DFT results

Task: estimate the r²SCAN result for the (221) surface of Pd2CuSb in Fm-3m.
Answer: work function φ 4.56 eV

Q: What does r²SCAN give for Ta16W16O87Te in R3m?
A: The volume per atom is 16.1 Å^3/atom.

Q: What does an estimate of Ce³⁺'s light (r2SCAN+U ΔSCF and a learned potential's force constants) give for tetragonal BaO₅SiSr₂ in I4/mcm?
A: The estimated Ce³⁺ Stokes shift is 0.42 eV and the estimated bandwidth of each component of the Ce³⁺ emission doublet at room temperature is 265 meV.

Q: What does r2SCAN+rVV10 give for trigonal ClF₂Gd₂O₃Y in P3̄m1?
A: The ΔEf is -3.91 eV per atom.